Q: What does r2SCAN+U give for NiCrO4 (space group Cmcm)?
A: The antiferromagnetic transition temperature is 9.9 K, the T_MFA is 33 K, the Curie–Weiss θ is -16 K, the magnon bandwidth is 8.8 meV, the maximum spin-wave velocity is 3.5 km/s and the lowest magnon velocity is 0.80 km/s.
Measurements on NiCrO4 (Cmcm) find a Néel temperature of 23 K (orthorhombic) and a Curie-Weiss temperature of -105 K (orthorhombic).

Q: What does r²SCAN give for SrIrSbO6 (space group P-31c)?
A: The antiferromagnetic transition temperature is 59 K, the T_MFA is 101 K, the Curie–Weiss θ is 98 K, the magnon bandwidth is 39 meV, the maximum spin-wave velocity is 2.0 km/s and the lowest magnon velocity is 0.35 km/s.